When MoCl4 adsorbed on Si-terminated tetragonal MoSi2(112) is calculated with detailed balance with unit sticking on RPBE//rev-vdW-DF2 (remark: the same calculation in rev-vdW-DF2 missed its lab check on binding energies), the log10 of the desorption rate constant in s⁻¹ (200 °C) is 6.2, the log10 of the desorption rate constant in s⁻¹ (300 °C) is 8.2 and the log10 of the desorption rate constant in s⁻¹ (400 °C) is 9.5. When the reaction O-H* + RuCp2 → O-Ru(C5H5)* + CpH (RuCp2 = bis(cyclopentadienyl)ruthenium) on non-crystalline SiO₂ with 4.1 surface OH groups per square nanometer (1.45 nm² supercell, gas pressure 10 Pa) is calculated with transition-state theory on r2SCAN+rVV10 (remark: not checked against measurements; includes a surface proton's move; one patch of a glass that a learned potential made; the reference surface relaxed to a lower form; the slab has a lower form), the Arrhenius activation energy of desorption of the gaseous product (250 °C) is 1.00 eV, the log10 of the prefactor of desorption of the gaseous product in s⁻¹ (250 °C) is 18.0 and the log10 of the rate constant of desorption of the gaseous product in s⁻¹ (250 °C) is 8.3. We ran HISS on a dangling bond of N3≡Si• type near the Si₃N₄ interface with both polar faces of Al₀.₂₅Ga₀.₇₅N (amorphous Si₃N₄ on Al₀.₂₅Ga₀.₇₅N(0001̄) (N face), interface no. 2, 5.1 Å from the interface into the Si₃N₄) (remark: one site in one model; the same calculation in HSE06 missed its lab check) and found that its transition level above valence band of Al0.25Ga0.75N (+1/0) is 2.20 eV. When silver at the silicon position in beta-Si₃N₄ in No. 176 (M_tot = 3 μ_B at q = 0, M_tot = 2 μ_B at q = -1) is calculated with DFT (r2SCAN) (remark: such values missed their lab check), the effective phonon energy (charge 0, along the 0/-1 configuration coordinate) is 30 meV, the relaxation energy (charge -1, from the geometry of charge 0) is 0.54 eV, the Huang Rhys factor (charge -1, from the geometry of charge 0) is 12, the effective phonon energy (charge -1, along the 0/-1 configuration coordinate) is 32 meV and the emission width at 0 K (electron capture at charge 0) is 0.46 eV. We ran LAK on r2SCAN geometries on an O atom (bonded to 2 In and 1 Ga; 2.74 Å from the defect) at an O vacancy holding one H (charge +1; as H on metal; the missing O was bonded to 2 In and 1 Ga; nearest metals Ga at 1.7 Å, In at 2.0 Å, In at 2.4 Å, Ga at 3.3 Å and Zn at 3.8 Å) in amorphous InGaZnO4 of low density (4.75 g/cm³) (remark: such values missed their lab check; a learned potential made the glass) and found that its quadrupole coupling C_Q of ¹⁷O is 4.97 MHz. When C54-TiSi₂ is calculated with rev-vdW-DF2 (remark: not checked against measurements), the harmonic free energy of formation at 200 °C is -0.529 eV/atom, the harmonic free energy of formation at 300 °C is -0.527 eV/atom and the harmonic free energy of formation at 400 °C is -0.526 eV/atom. We ran HSE06 ΔSCF on r2SCAN geometries on B on Si's site in HfSiO4 in I41/amd (charge -1, atom: Si with 4 O at 1.62 to 1.63 Å, 3.6 Å from the defect) (remark: such values missed their lab check; the frozen core may make Si's shifts 10 to 20% too large) and found that its core-level Si 2p binding-energy shift (relative to the perfect crystal) is -0.27 eV. When one additional Mg atom in an sp²-bonded amorphous BN network (in charge state 0, mean value across supercells) is calculated with DD-PBE0 on r2SCAN geometries (remark: not checked against measurements; the glass is a bond-switching model; may be too low, as a lower state was found), the barrier to migrate 10 Å from its lowest site is 2.66 eV. We ran r2SCAN+rVV10//rev-vdW-DF2 on MoF adsorbed on Mo(110) (remark: the same calculation in rev-vdW-DF2 missed its lab check) and found that its formation energy (against Mo(s), HF(g) and H2(g)) is -0.41 eV. When Mg/Ta co-substituted wurtzite AlN with cation-site fractions of 16.7% Mg and 8.33% Ta ((0001)-oriented film at -3% biaxial strain, single Al₃₆Mg₈Ta₄N₄₈ special quasirandom structure, lowest unconstrained polarization-switching path found for 48 formula units) is calculated with DFT (PBEsol) (remark: not checked against measurements), the switching barrier is 89.9 meV per formula unit. When scandium at the boron position in BN in No. 216 (ground-state structure at each charge state q) is calculated with hybrid DFT (HSE06) (remark: not checked against measurements), the relaxation volume (charge 0) is 13.4 Å³, the slope of the formation energy with tensile biaxial strain in the (001) plane (charge 0) is -529 meV/% and the slope of the formation energy with tensile strain under uniaxial stress along [110] (charge 0) is -267 meV/%. We ran RPBE + defect scattering theory on off-center O on the Si site in VSi₂ in No. 180 (remark: not checked against measurements; only the initial slope, as a whole at.% may add far less) and found that its residual resistivity in the dilute limit (averaged over directions) is 62.6 μΩ cm per at.%.